DFT results

Task: estimate the r2SCAN meta-GGA result for the (110) face of tetragonal Fe3Co3Ni in I4mm (slab thickness = 8.7 Å).
Answer: density of states within about 0.2 eV of the Fermi level 0.737 states/eV per atom, spin polarisation near the Fermi level -66.24 % and largest spin moment on one atom 3.203 μB

Q: What does HSE06 hybrid DFT give for Sb substituting for Si in HfGeSiN4 in I212121 (1 in 4) (remark: doubtful: it includes the strain energy of another functional's geometry)?
A: The substitution energy is 6.43 eV.

Q: What does SevenNet-0 (machine-learned potential) give for the (100) face of tetragonal SmNi2B2C in I4/mmm (slab thickness = 5.4 Å)?
A: The surface energy is 1.58 J/m².

Q: What does DFT (PBEsol) give for the (010) face of monoclinic Pt2AuZn6 in C2/m (slab thickness = 7.6 Å)?
A: The work function is 4.57 eV.

Task: estimate the r2SCAN meta-GGA result for a neutral V_Zr center (13-fold site) in tetragonal Zr4AgZn in P4/mmm (calculated in a cell of 24 atoms).
Answer: density of states within about 0.4 eV of the Fermi level 0.755 states/eV per atom

Q: What does MS0 give for the (110) face of orthorhombic Ta2Ni5 in Ibam (slab thickness = 11.0 Å)?
A: The density of states within about 0.2 eV of the Fermi level is 0.693 states/eV per atom.

Q: What does HSE06 hybrid DFT give for the (010) face of monoclinic Al2B2N3As in Cm (slab thickness = 6.6 Å) (remark: doubtful: it includes the strain energy of another functional's geometry)?
A: The surface energy is 0.94 J/m².

Task: estimate the DFT (PBEsol) result for Sr2RhNi3Sb4 in P-4m2.
Answer: density of states within about 0.4 eV of the Fermi level 0.622 states/eV per atom